- Fe2SnGe in P4/mmm: GGA-PBEsol near-Fermi-level density of states (DOS, window half-width ≈ 0.2 eV) 0.626 states/eV per atom, VRH shear modulus G 54.18 GPa, E_Hill 147.9 GPa, C11 250.7 GPa, C12 171.4 GPa, C13 122.2 GPa